Simulation summary

crystal, case, method, remark, "log10(equilibrium coverage) of the molecularly adsorbed species at 400 °C, as a fraction of sites and with reactions neglected"
a-SiO₂ with an OH site density of 4.1 sites/nm², "MoCl5 adsorbed on a full inhibitor layer of CF3COOH (bound by CF3COOH + OH* → C2O2F3* + H2O; 3.4 per nm²), 1.45 nm² supercell, gas pressure 10 Pa", transition-state theory on HSE06-D3(BJ)//r2SCAN+rVV10, not checked against measurements; one patch of a glass that a learned potential made; the slab has a lower form; with estimated vibrations, -9.7